Calculated properties

Q: What does r2SCAN+rVV10 give for La$_2$S$_4$Sn in No. 122?
A: The density is 5.24 g/cm³, the energy above competing phases is 48 meV/atom and the cohesive energy is 5.38 eV/atom.

Task: estimate the r2SCAN meta-GGA result for AgCl$_5$Cs$_2$Pd in No. 123.
Answer: magnetic moment 0.0 μB per atom

Task: estimate the DFT (PBE) result for HfO$_3$Sr in No. 63.
Answer: magnetic moment 0.0 μB per atom

Task: estimate the r2SCAN meta-GGA result for PbSe$_2$Ti in No. 166.
Answer: volume 25 Å³ per atom

Task: estimate the r2SCAN+rVV10 result for Hg$_3$Sb$_2$Se$_6$ in No. 217.
Answer: binding energy of the lowest exciton with the ions' screening 0.0463 eV, radius of the lowest exciton with the ions' screening 13.6 Å, phonon energy under which nine tenths of the ions' screening lies 26 meV, share by which the ions weaken the lowest exciton's binding 40 % and ratio of the direct exciton's binding energy to the energy of the highest polar phonons 1.75

Task: estimate the a calculation of effective masses (r2SCAN on HSE06+D3's structure, without spin-orbit coupling) result for BrGaSe in No. 31.
Answer: hole mass in the lightest direction 0.50 mₑ, holes' distance to the next band at their edge 0.18 eV, electrons' least distance to the next band, among the states near their edge 0.50 eV and holes' least distance to the next band, among the states near their edge 0.13 eV

Task: estimate the HSE06 hybrid DFT result for AlGaSe$_2$ in No. 160.
Answer: computed band gap 1.9 eV

Task: estimate the r2SCAN meta-GGA result for Nb$_3$Re in No. 71.
Answer: density 11.34 g/cm³, cohesive energy 6.94 eV/atom and states at Fermi level 0.571 per eV per atom

Q: What does r2SCAN+rVV10 give for PtRb in No. 63?
A: The density is 7.08 g/cm³, the cohesive energy is 3.47 eV/atom and the states at Fermi level is 0.377 per eV per atom.

Q: What does r2SCAN+rVV10 give for GaHf$_2$N$_5$Sr$_2$ in No. 156?
A: The formation energy is -1.4 eV per atom.

Task: estimate the HSE06 with spin-orbit coupling result for HgMo$_3$Se$_4$Te$_2$ in No. 187.
Answer: computed band gap 1.3 eV

Task: estimate the r2SCAN+rVV10 result for K4AuBi3 in C2 (no spin).
Answer: formation energy -0.4 eV per atom